DFT results

ordered Hg₀.₈Zn₀.₂Te [No. 119] was studied in Stillinger-Weber (force field), where its volume equals 32.5 Å³ per atom.
Cu3Co2Ni3 [P-4m2] was studied in EAM (force field), where its bulk modulus equals 159 GPa.
Within PBEsol, GaAlAs2 [P3m1] (on the lattice of GaAlP2) is found to have a lowest optical phonon at the zone centre (negative if imaginary) of 37.39 cm⁻¹.
NbGa₂SbO₈ [No. 8] was studied in r2SCAN, where its static permittivity equals 14.4.